First-principles data

| Formula | System | Functional | Remark | Stable charge across the gap of amorphous Si3N4 [e] |
|---|---|---|---|---|
| N dangling bond (backed by two Si) near the interface of SiO2 on Si3N4 (model 2) | z = 2.7 Å into amorphous Si3N4, with z = 0 at interface 2 | TASK | one site in one model; shallow levels aren't counted; the defect moves or rebonds away from this site; probably a metastable form | -1 |